Computed values

Calculations on the point defect Cr<sub>Ga</sub> in GaInO<sub>4</sub>Zn in P2/m (ordered cation arrangement, net magnetization 2 μB (q = +1), 3 μB (q = 0)) with DD-r²SCAN (remark: such values missed their lab check) yield an emission width at 0 K (hole capture at charge 0) of 0.53 eV.